{"formula": "Si3H", "sg": "P-3m1", "case": "sheet, 1 layer", "xc": "HSE06@PBE", "calculated lowest direct bandgap [eV]": 2.112}
{"formula": "CuNiTiZn", "sg": "P4mm, tetragonal", "xc": "DFT-PBE", "enthalpy of formation [eV/atom]": -0.2}
{"formula": "AsIn3P2(110)", "sg": "P4mm, tetragonal", "case": "11.3 Å film", "xc": "DFT-r2SCAN", "electron work function [eV]": 4.4}
{"formula": "Ti3SiC4", "sg": "P-43m", "xc": "DFT-PBEsol", "remark": "doubtful: the k-mesh, or the interpolation on it, may be too coarse", "orientationally averaged electronic relative permittivity ε_r,∞": 16.16, "static refractive index n(0) averaged over directions": 4.020}
{"formula": "HgZn2S3", "sg": "P3m1", "case": "Se substituting for S (site 5 of 6), 1 in 18", "xc": "DFT-r2SCAN", "a-axis length [Å]": 3.916, "unit-cell parameter c [Å]": 19.66, "⟨d⟩ from the doped site to its 4 NNs [Å]": 2.571, "relative change in volume per atom [%]": 0.718}
{"formula": "ordered Sn0.25Ge0.75", "sg": "R3m, rhombohedral", "xc": "SevenNet-0 (machine-learned potential)", "enthalpy of formation [eV/atom]": 0.0}
{"formula": "MoSi2-type Al2Os", "case": "neutral O at an interstitial site, under -1.6% of biaxial strain in the (001) plane, 27-atom cell", "xc": "HSE06@PBE", "remark": "doubtful: the step to a band edge, which was taken from another method's bands, may not hold here", "calculated largest E_g near the Fermi energy [eV]": 0.993, "calculated E_LUMO − E_HOMO [eV]": 0.993}
{"formula": "HgPbS2(11-20)", "sg": "R3m, rhombohedral", "case": "8.2 Å film", "xc": "LAK", "remark": "doubtful: it includes the strain energy of another functional's geometry", "specific surface energy [J m-2]": 0.2}
{"formula": "Au3Sb4Sn2", "sg": "P-3m1, trigonal", "case": "Ga substituting for Sb (site 2 of 2), 6.25% Ga", "xc": "PBE+D3(BJ)", "density of states within about 0.4 eV of the Fermi energy [states/eV per atom]": 0.366}
{"formula": "L12 MnNi3(111)", "sg": "Pm-3m, cubic", "case": "6.1 Å film", "xc": "DFT-PBEsol", "density of states within about 0.2 eV of the Fermi energy [states/eV per atom]": 1.377, "spin polarization near E_F [%]": -26.03, "largest on-site spin moment [Bohr magnetons]": 3.376}
{"formula": "ordered InSe0.5S0.5", "case": "Sb substituting for Se in a sheet, 1 in 8", "xc": "DFT-PBEsol", "remark": "doubtful", "valence band maximum below the vacuum level [eV]": 5.8}
{"formula": "S4Se2Sn3", "sg": "C2/m, monoclinic", "case": "2D form, 1 layer", "xc": "PBE+D3(BJ)", "electron affinity (EA) [eV]": 5.2}
{"formula": "AlBCO", "sg": "P3m1, trigonal", "case": "2D form, 3 layers", "xc": "DFT (LDA)", "remark": "doubtful: the gap is so narrow that the bands may be crossed or inverted", "calculated lowest direct bandgap [eV]": 0.683}
{"formula": "Cu2Al3", "sg": "R-3m", "case": "(10-11) surface, 9.8 Å film", "xc": "DFT-PBEsol", "remark": "doubtful: it includes the strain energy of another functional's geometry", "specific surface energy [J m-2]": 1.4}
{"formula": "ordered Sn0.25Ge0.375Si0.375", "sg": "P1, triclinic", "case": "P substituting for Ge (site 2 of 6), 1 in 12", "xc": "DFT-PBE", "remark": "doubtful: it includes the strain energy of another functional's geometry", "energy of substitution [eV]": 0.3}
{"formula": "HfZrCN", "sg": "R3m", "case": "(11-20) surface, 4.9 Å film", "xc": "DFT-PBEsol", "specific surface energy [J m-2]": 3.5}